DFT results

## ScOI (scandium oxyiodide) in P4/nmm
r2SCAN+rVV10 results
avg. intralayer hole eff. mass: 0.40 m₀